Simulation summary

5-coordinated surface site of ScF₃ (100), reaction Sc(N2H4)* + N2H4(g) → Sc(N2H4)2* at a top Sc atom (originally bonded to 5 F), 1.62 nm² surface cell; RPBE//r2SCAN+rVV10 (remark: not checked against measurements; a state may be metastable; includes a rearrangement of the surface); energy of reaction for ligand uptake -0.02 eV
GaF₃(01-12) surface at a six-coordinate site, reaction Ga(C2H5)* + F* + C2H6(g) → Ga(C2H5)2* + HF(g) at a top Ga atom (originally bonded to 6 F), 2.01 nm² surface cell; r2SCAN+rVV10 (remark: not checked against measurements; a state may be metastable); energy of reaction for ligand uptake 2.81 eV
amorphous SiO₂ presenting 1.4 free OH per nm², reaction Si(dmae)2* + Hdmae(g) → Si(dmae)3* + H* (on O) (dmae = 2-dimethylaminoethoxide) at a top Si atom (originally bonded to 4 O), 1.45 nm² surface cell; HSE06-D3(BJ)//r2SCAN+rVV10 (remark: not checked against measurements; a state is an ion pair, not a neutral adsorbed molecule; a state may be metastable; another Si also takes a fifth neighbour, which the equation doesn't show; crowded by its periodic images; one patch of a glass that a learned potential made; the site is in a strained three-membered ring; the surface is metastable, as it has a lower form); energy of reaction for ligand uptake -0.97 eV
5-coordinated surface site of CrF₃ (01-12), reaction CrCl2* + F* + HCl(g) → CrCl3* + HF(g) at a top Cr atom (originally bonded to 5 F), 1.27 nm² surface cell; HSE06-D3(BJ)//r2SCAN+rVV10 (remark: not checked against measurements; a state may be metastable); energy of reaction for ligand uptake 1.25 eV
amorphous ZrF4, reaction Zr(OCH3)2* + F* + CH3OH(g) → Zr(OCH3)3* + HF(g) at a top Zr atom (originally bonded to 6 F), 1.39 nm² cell; HSE06-D3(BJ)//r2SCAN+rVV10 (remark: not checked against measurements; a state may be metastable; one site of one small amorphous model); energy of reaction for ligand uptake 0.30 eV
m-ZrO₂(-111) fluorinated to 18.0 F per nm², reaction ZrCl3* + F* + SiCl4(g) → ZrCl4* + SiFCl3(g) at a top Zr atom (originally bonded to 6 F; already out on the surface, 6.4 Å from its lattice site), on a reconstructed surface, cell area 1.33 nm²; r2SCAN+rVV10 (remark: not checked against measurements; a state may be metastable; the surface has many rebuilt forms, and lower ones may exist; the surface is metastable, as it has a lower form); energy of reaction for ligand uptake -0.04 eV
GaN(0001) with 3 Cl per 4 outermost Ga atoms, reaction Ga* + Cl* + Hdmae(g) → Ga(dmae)* + HCl(g) (dmae = 2-dimethylaminoethoxide) at a top Ga atom (originally bonded to 3 N and 2 Cl), 1.05 nm² surface cell; HSE06-D3(BJ)//r2SCAN+rVV10 (remark: not checked against measurements; the polar slab has an unscreened field); energy of reaction for ligand uptake 0.23 eV
CdF₂(111), reaction Cd* + F* + HBr(g) → CdBr* + HF(g) at a top Cd atom (originally bonded to 7 F), 1.50 nm² surface cell; rev-vdW-DF2//r2SCAN+rVV10 (remark: not checked against measurements); energy of reaction for ligand uptake -0.98 eV